Calculated properties

Compound  Symmetry  System  Functional  Ionization energy [eV]
SnRb2Te5(100) surface  I4/mcm, #140  terminated by 2 Te over Rb2SnTe, from the bulk band edges  HSE06  5.11
hexagonal GaInO3(10-11) surface  P6_3/mmc, #194  terminated by half a plane of In over 2 O, from the bulk band edges  r²SCAN  6.18
ZrMgN2(001) surface  I4_1/amd, #141  terminated by N over MgZr, from the bulk band edges  r²SCAN  4.37
Al2Ca2SiO7(100) surface  P2_1, #4  terminated by half a plane of Ca over Ca, from the bulk band edges  HSE06  4.45
SnTe2S6(100) surface  C2/m, #12  terminated by Te over 2 S, from the bulk band edges  r²SCAN+rVV10  5.45
ScAgBaTe3(10-1) surface  P2_1/m, #11  terminated by Ba over Te, from the bulk band edges  HSE06  2.98
KGdW2O8  C2/c  (11-1) surface, ending in O over K, from the bulk band edges  r²SCAN  7.34
AlGeO3(0001) surface  P-31m, #162  terminated by Ge over 3 O, from the bulk band edges  r²SCAN  6.50
filled skutterudite Ru4ThP12(110) surface  -  terminated by half a plane of P over Ru2P2, from the bulk band edges  r²SCAN  4.47
TaSnScO6(110) surface  P4_2nm, #102  terminated by 3 O over Sc2Sn2Ta2O6, from the bulk band edges  r²SCAN  7.81
AuAsO4(021) surface  C2/c, #15  terminated by O over half a plane of Au and As, from the bulk band edges  r²SCAN  8.20
Fe3Al2Si3  P-1  (010) surface, ending in Si over Al, from the bulk band edges  r²SCAN  4.65
stannite Cu2CdGeSe4  I-42m  (001) surface, ending in half a plane of Cu over 2 Se, from the bulk band edges  HSE06  5.27
CsVO5Se(100) surface  P2_1, #4  terminated by Cs over O, O, half a plane of O, V and Se, from the bulk band edges  HSE06  7.55
TaGaO4(111) surface  C2/m, #12  terminated by O over TaO and Ga, from the bulk band edges  r²SCAN  7.56
Mn3Cd2O8(001) surface  C2/m, #12  terminated by Cd over 2 O, from the bulk band edges  HSE06  6.67
Zn4MnS5  Cm  (11-4) surface, ending in Zn4MnS5 over Zn4MnS5, from the bulk band edges  r²SCAN  6.13
Bi2SrO6(10-10) surface  P6_3/mcm, #193  terminated by half a plane of SrO2 over Bi, from the bulk band edges  HSE06  8.31
double perovskite TiMgLa2O6(010) surface  -  terminated by 2 O over La, from the bulk band edges  r²SCAN  6.46
ZnY2O4(001) surface  C2/m, #12  terminated by O over Y, from the bulk band edges  HSE06  6.99
half-Heusler AlLiSi(100) surface  -  terminated by Si over LiAl, from the bulk band edges  HSE06  5.02
MoNbCa2O6(100) surface  C2/m, #12  terminated by Ca2O2 over 2 O, from the bulk band edges  HSE06  2.81
LaInO3  P63cm  (21-30) surface, ending in half a plane of O over 0.5 In (out of LaInO), half a plane of O, LaIn0.5O2 (out of LaInO3) and LaInO3, from the bulk band edges  HSE06  6.36
Bi2Ni2ZrMg(001) surface  I-42d, #122  terminated by MgZrBi2 over 2 Ni, from the bulk band edges  HSE06  3.69